First-principles data

r2SCAN + spin-orbit coupling + Boltzmann transport with a constant relaxation time predicts that orthorhombic Ni2SnY2 (Immm, #71) (r²SCAN geometry, a < b < c setting) (remark: the same calculation in r2SCAN missed its lab check on Hall coefficients for a constant mean free path; a component's sign depends on the scattering that is assumed) has a 295 K ordinary Hall coeff. (low field, B along a, − for electrons, + for holes) of -4.22 ×10⁻¹⁰ m³/C, an ordinary low-field Hall coefficient RH for B ∥ b at 295 K (negative for electrons) of -3.90 ×10⁻¹⁰ m³/C, a low-field ordinary Hall coefficient RH at 295 K for B ∥ c of -0.510 ×10⁻¹⁰ m³/C and a directionally averaged low-field Hall coefficient R0 at T = 295 K of -2.88 ×10⁻¹⁰ m³/C.

HSE06 + Boltzmann transport with a constant relaxation time gives rock-salt zirconium monocarbide (Fm-3m, #225) (r2SCAN lattice parameters and atomic positions) (remark: the same calculation in r2SCAN missed its lab check on Hall coefficients for a constant mean free path; the mean Hall coefficient's sign depends on the scattering that is assumed) an ordinary Hall effect (OHE) coefficient at 295 K (weak field, negative for electrons) of -2.82 ×10⁻¹⁰ m³/C.

HSE06 + Boltzmann transport with a constant mean free path predicts that rhombohedral ordered Mg0.75Hg0.25 (R32, #155) (r2SCAN lattice parameters and atomic positions) (remark: the same calculation in r2SCAN missed its lab check; the mean Hall coefficient's sign depends on the scattering that is assumed) has a 295 K ordinary Hall coeff. (low field, B along a, − for electrons, + for holes) of -0.901 ×10⁻¹⁰ m³/C, a low-field ordinary Hall coefficient RH at 295 K for B ∥ c of -1.43 ×10⁻¹⁰ m³/C and a directionally averaged low-field Hall coefficient R0 at T = 295 K of -1.08 ×10⁻¹⁰ m³/C.

HSE06 + Boltzmann transport with a constant mean free path predicts that orthorhombic PdSiY (Pmmn, #59) (geometry optimized at the r²SCAN level, axis convention a < c < b) (remark: the same calculation in r2SCAN missed its lab check; a component's sign depends on the scattering that is assumed; so anisotropic that a polycrystal's value can lie far from the mean) has a 295 K ordinary Hall coeff. (low field, B along a, − for electrons, + for holes) of -0.135 ×10⁻¹⁰ m³/C, an ordinary low-field Hall coefficient RH for B ∥ b at 295 K (negative for electrons) of 8.83 ×10⁻¹⁰ m³/C, a low-field ordinary Hall coefficient RH at 295 K for B ∥ c of 4.00 ×10⁻¹⁰ m³/C and a directionally averaged low-field Hall coefficient R0 at T = 295 K of 4.23 ×10⁻¹⁰ m³/C.

r2SCAN + Boltzmann transport with electron-phonon scattering predicts that CsCl-type LuPd (Pm-3m) (remark: this method missed its lab check on Hall coefficients for a constant mean free path) has an ordinary Hall effect (OHE) coefficient at 295 K (weak field, negative for electrons) of -0.662 ×10⁻¹⁰ m³/C and a lattice-scattering-limited Hall mobility at 295 K of 8.5 cm²/Vs.

r2SCAN + spin-orbit coupling + Boltzmann transport with a constant mean free path gives gamma-Nb4N3 (I4/mmm) (r2SCAN structure) (remark: the same calculation in r2SCAN missed its lab check; a component's sign depends on the scattering that is assumed) a 295 K ordinary Hall coeff. (low field, B along a, − for electrons, + for holes) of 0.510 ×10⁻¹⁰ m³/C, a low-field ordinary Hall coefficient RH at 295 K for B ∥ c of -0.084 ×10⁻¹⁰ m³/C and a directionally averaged low-field Hall coefficient R0 at T = 295 K of 0.312 ×10⁻¹⁰ m³/C.

PBEsol + Boltzmann transport with a constant relaxation time predicts that NbO (Pm-3m) (r2SCAN structure) (remark: the same calculation in r2SCAN missed its lab check on Hall coefficients for a constant mean free path; the mean Hall coefficient's sign depends on the scattering that is assumed) has an ordinary Hall effect (OHE) coefficient at 295 K (weak field, negative for electrons) of -0.368 ×10⁻¹⁰ m³/C.

PBEsol + Boltzmann transport with a constant relaxation time gives cubic SrTl (Pm-3m, #221) (r2SCAN lattice parameters and atomic positions) (remark: the same calculation in r2SCAN missed its lab check on Hall coefficients for a constant mean free path) an ordinary Hall effect (OHE) coefficient at 295 K (weak field, negative for electrons) of 0.274 ×10⁻¹⁰ m³/C.

PBEsol + Boltzmann transport with a constant mean free path gives tetragonal Pb3Sr2 (P4/mbm, #127) (r2SCAN lattice parameters and atomic positions) (remark: the same calculation in r2SCAN missed its lab check) a 295 K ordinary Hall coeff. (low field, B along a, − for electrons, + for holes) of 1.45 ×10⁻¹⁰ m³/C, a low-field ordinary Hall coefficient RH at 295 K for B ∥ c of 10.6 ×10⁻¹⁰ m³/C and a directionally averaged low-field Hall coefficient R0 at T = 295 K of 4.51 ×10⁻¹⁰ m³/C.

r2SCAN + spin-orbit coupling + Boltzmann transport with a constant mean free path gives dhcp lanthanum metal (r2SCAN lattice parameters and atomic positions) (remark: the same calculation in r2SCAN missed its lab check; the structure isn't fully relaxed; the lattice has imaginary phonons at 295 K in one or more functionals) a 295 K ordinary Hall coeff. (low field, B along a, − for electrons, + for holes) of -2.65 ×10⁻¹⁰ m³/C, a low-field ordinary Hall coefficient RH at 295 K for B ∥ c of -3.66 ×10⁻¹⁰ m³/C and a directionally averaged low-field Hall coefficient R0 at T = 295 K of -2.99 ×10⁻¹⁰ m³/C.

r2SCAN + spin-orbit coupling + Boltzmann transport with a constant mean free path gives orthorhombic Ni2TaTe2 (Pnma, #62) (r2SCAN cell and atomic positions, with c > a > b) (remark: the same calculation in r2SCAN missed its lab check; without dispersion, so weakly bound layers or chains may lie too far apart; the mean Hall coefficient's sign depends on the scattering that is assumed; so anisotropic that a polycrystal's value can lie far from the mean; numerically unsure, as it hardly conducts in one direction) a 295 K ordinary Hall coeff. (low field, B along a, − for electrons, + for holes) of 7.48 ×10⁻¹⁰ m³/C, an ordinary low-field Hall coefficient RH for B ∥ b at 295 K (negative for electrons) of -14.9 ×10⁻¹⁰ m³/C, a low-field ordinary Hall coefficient RH at 295 K for B ∥ c of 5.75 ×10⁻¹⁰ m³/C and a directionally averaged low-field Hall coefficient R0 at T = 295 K of -0.564 ×10⁻¹⁰ m³/C.

r2SCAN + Boltzmann transport with a constant mean free path gives Sr2N (R-3m) (r2SCAN structure) (remark: this method missed its lab check; without dispersion, so weakly bound layers or chains may lie too far apart; so anisotropic that a polycrystal's value can lie far from the mean) a 295 K ordinary Hall coeff. (low field, B along a, − for electrons, + for holes) of -3.21 ×10⁻¹⁰ m³/C, a low-field ordinary Hall coefficient RH at 295 K for B ∥ c of -5.42 ×10⁻¹⁰ m³/C and a directionally averaged low-field Hall coefficient R0 at T = 295 K of -3.95 ×10⁻¹⁰ m³/C.